Computed values

When orthorhombic Mg<sub>2</sub>ZnO<sub>3</sub> (Immm, orthorhombic) (-0.8% uniaxial strain along [001]) is calculated with PET-OMat-S (machine-learned potential), the volume per atom is 9.8 A^3/atom.

When Ga2Sc2AlN5 (R3m) is calculated with r2SCAN, the CBM effective mass is 0.41 m_0.